Crystal & Symmetry & Theory & Remark & Result \\
\hline
Y2In2Te & R-3m & DFT-r2SCAN & - & ratio of the second-greatest to the greatest of the three principal plasma energies 1; share of sunlight that a flat surface absorbs 44 %; transmittance of daylight through a film 10 nm thick 41 %; plasmonic quality −ε1/ε2 at 633 nm 0.30; reflectance at 633 nm 54 %; contrast of the reflectance between polarisations at 633 nm 9 points \\
Lu3Cu4Si4 & Immm & DFT-r2SCAN & - & ratio of the second-greatest to the greatest of the three principal plasma energies 0.75; share of sunlight that a flat surface absorbs 50 %; transmittance of daylight through a film 10 nm thick 24 %; plasmonic quality −ε1/ε2 at 633 nm 0.00; reflectance at 633 nm 50 %; contrast of the reflectance between polarisations at 633 nm 3 points \\
α-Co2Si & - & DFT-r2SCAN & - & ratio of the second-greatest to the greatest of the three principal plasma energies 0.76; share of sunlight that a flat surface absorbs 42 %; transmittance of daylight through a film 10 nm thick 22.9 %; plasmonic quality −ε1/ε2 at 555 nm 0.13; reflectance at 555 nm 56 %; contrast of the reflectance between polarisations at 555 nm 4 points \\
MnIr5 & P2/m & DFT-r2SCAN & - & ratio of the second-greatest to the greatest of the three principal plasma energies 0.92; share of sunlight that a flat surface absorbs 24 %; transmittance of daylight through a film 10 nm thick 10 %; plasmonic quality −ε1/ε2 at 633 nm 0.51; reflectance at 633 nm 73 %; contrast of the reflectance between polarisations at 633 nm 2 points \\
PPt5Tl & P4/mmm, #123 & DFT-r2SCAN & - & ratio of the second-greatest to the greatest of the three principal plasma energies 0.82; share of sunlight that a flat surface absorbs 41 %; transmittance of daylight through a film 10 nm thick 16 %; plasmonic quality −ε1/ε2 at 633 nm 0.00; reflectance at 633 nm 58 %; contrast of the reflectance between polarisations at 633 nm 6 points \\
P3Pd2Sr3 & Cmcm, #63 & DFT-r2SCAN & - & ratio of the second-greatest to the greatest of the three principal plasma energies 0.52; share of sunlight that a flat surface absorbs 64 %; transmittance of daylight through a film 10 nm thick 43 %; plasmonic quality −ε1/ε2 at 633 nm 0.00; reflectance at 633 nm 34 %; contrast of the reflectance between polarisations at 633 nm 4 points \\
CHfTa2 & Cmmm, #65 & DFT-r2SCAN & - & ratio of the second-greatest to the greatest of the three principal plasma energies 0.59; share of sunlight that a flat surface absorbs 45 %; transmittance of daylight through a film 200 nm thick 0.00 %; plasmonic quality −ε1/ε2 at 555 nm 0.00; reflectance at 555 nm 51 %; contrast of the reflectance between polarisations at 555 nm 9 points \\
CoN4Ti6 & Cmcm, #63 & r²SCAN+rVV10 & - & ratio of the second-greatest to the greatest of the three principal plasma energies 0.84; share of sunlight that a flat surface absorbs 42 %; transmittance of daylight through a film 10 nm thick 27 %; plasmonic quality −ε1/ε2 at 633 nm 0.06; reflectance at 633 nm 52 %; contrast of the reflectance between polarisations at 633 nm 8 points \\
BGa3Ta5 & P63/mcm, #193 & DFT-r2SCAN & - & ratio of the second-greatest to the greatest of the three principal plasma energies 0.75; share of sunlight that a flat surface absorbs 46 %; transmittance of daylight through a film 10 nm thick 19 %; plasmonic quality −ε1/ε2 at 300 nm 0.00; reflectance at 300 nm 44 %; contrast of the reflectance between polarisations at 300 nm 2 points \\
AsNb3 & P42/n, #86 & DFT-r2SCAN & - & ratio of the second-greatest to the greatest of the three principal plasma energies 0.99; share of sunlight that a flat surface absorbs 39 %; transmittance of daylight through a film 10 nm thick 17.8 %; plasmonic quality −ε1/ε2 at 555 nm 0.02; reflectance at 555 nm 57 %; contrast of the reflectance between polarisations at 555 nm 4 points \\
B4TaTm & P6/mmm, #191 & DFT-r2SCAN & - & ratio of the second-greatest to the greatest of the three principal plasma energies 1; share of sunlight that a flat surface absorbs 45 %; transmittance of daylight through a film 10 nm thick 22 %; plasmonic quality −ε1/ε2 at 633 nm 0.00; reflectance at 633 nm 55 %; contrast of the reflectance between polarisations at 633 nm 0 points \\
HfPd2Cd & Fm-3m & DFT-r2SCAN & - & ratio of the second-greatest to the greatest of the three principal plasma energies 1; share of sunlight that a flat surface absorbs 38 %; transmittance of daylight through a film 10 nm thick 54 %; plasmonic quality −ε1/ε2 at 800 nm 2.314; reflectance at 800 nm 82 %; contrast of the reflectance between polarisations at 800 nm 0 points \\
Cu2Ge2Tm & I4/mmm, #139 & r²SCAN+rVV10 & - & ratio of the second-greatest to the greatest of the three principal plasma energies 1; share of sunlight that a flat surface absorbs 44 %; transmittance of daylight through a film 10 nm thick 30 %; plasmonic quality −ε1/ε2 at 633 nm 0.13; reflectance at 633 nm 52 %; contrast of the reflectance between polarisations at 633 nm 12 points \\
LaCoSb2 & P4/nmm & DFT-r2SCAN & - & ratio of the second-greatest to the greatest of the three principal plasma energies 0.98; share of sunlight that a flat surface absorbs 45 %; transmittance of daylight through a film 200 nm thick 0.00 %; plasmonic quality −ε1/ε2 at 555 nm 0.00; reflectance at 555 nm 45 %; contrast of the reflectance between polarisations at 555 nm 9 points \\
Ca2NiPd2 & Immm, #71 & DFT-r2SCAN & - & ratio of the second-greatest to the greatest of the three principal plasma energies 0.95; share of sunlight that a flat surface absorbs 45 %; transmittance of daylight through a film 10 nm thick 34 %; plasmonic quality −ε1/ε2 at 633 nm 0.26; reflectance at 633 nm 53 %; contrast of the reflectance between polarisations at 633 nm 33 points \\
Ge10Lu11 & I4/mmm, #139 & DFT-r2SCAN & - & ratio of the second-greatest to the greatest of the three principal plasma energies 1; share of sunlight that a flat surface absorbs 49 %; transmittance of daylight through a film 10 nm thick 23 %; plasmonic quality −ε1/ε2 at 633 nm 0.00; reflectance at 633 nm 50 %; contrast of the reflectance between polarisations at 633 nm 4 points \\
Rb3In2Bi3 & Cmcm & r²SCAN+rVV10 & only rough, in a semimetal & ratio of the second-greatest to the greatest of the three principal plasma energies 0.91 \\
Al3Cu2Tb & P6/mmm, #191 & DFT-r2SCAN & - & ratio of the second-greatest to the greatest of the three principal plasma energies 1; share of sunlight that a flat surface absorbs 41 %; transmittance of daylight through a film 10 nm thick 17 %; plasmonic quality −ε1/ε2 at 555 nm 0.01; reflectance at 555 nm 58 %; contrast of the reflectance between polarisations at 555 nm 6 points \\
C2Pr2W & P42/mnm, #136 & DFT-r2SCAN & - & ratio of the second-greatest to the greatest of the three principal plasma energies 1; share of sunlight that a flat surface absorbs 49 %; transmittance of daylight through a film 200 nm thick 0.00 %; plasmonic quality −ε1/ε2 at 555 nm 0.00; reflectance at 555 nm 45 %; contrast of the reflectance between polarisations at 555 nm 0 points \\
Nb3S6Ti & P6322, #182 & DFT-r2SCAN & only rough, in a semimetal & ratio of the second-greatest to the greatest of the three principal plasma energies 0.96 \\
GaNi6Ti & P4/mmm, #123 & DFT-r2SCAN & - & ratio of the second-greatest to the greatest of the three principal plasma energies 1; share of sunlight that a flat surface absorbs 35 %; transmittance of daylight through a film 200 nm thick 0.00 %; plasmonic quality −ε1/ε2 at 555 nm 0.40; reflectance at 555 nm 65 %; contrast of the reflectance between polarisations at 555 nm 3 points \\
Al7Cu2Y3 & R-3m, #166 & DFT-r2SCAN & - & ratio of the second-greatest to the greatest of the three principal plasma energies 1; share of sunlight that a flat surface absorbs 41 %; transmittance of daylight through a film 10 nm thick 15.4 %; plasmonic quality −ε1/ε2 at 555 nm 0.03; reflectance at 555 nm 59 %; contrast of the reflectance between polarisations at 555 nm 0 points \\
Ta3Ti & Amm2, #38 & DFT-r2SCAN & - & ratio of the second-greatest to the greatest of the three principal plasma energies 0.81; share of sunlight that a flat surface absorbs 35 %; transmittance of daylight through a film 200 nm thick 0.00 %; plasmonic quality −ε1/ε2 at 555 nm 0.00; reflectance at 555 nm 44 %; contrast of the reflectance between polarisations at 555 nm 4 points \\
L10 FePt & P4/mmm, #123 & DFT-r2SCAN & - & ratio of the second-greatest to the greatest of the three principal plasma energies 1; share of sunlight that a flat surface absorbs 38 %; transmittance of daylight through a film 10 nm thick 15 %; plasmonic quality −ε1/ε2 at 300 nm 0.39; reflectance at 300 nm 52 %; contrast of the reflectance between polarisations at 300 nm 0 points \\